Nb13PtB14 (C2)
functional: HSE06
DOS near EF (about ±0.4 eV): 0.246 states/eV per atom

AgCuAl2Se4 (Amm2)
functional: PBEsol+D3(BJ)
hole conductivity effective mass (directional harmonic mean): 0.331 mₑ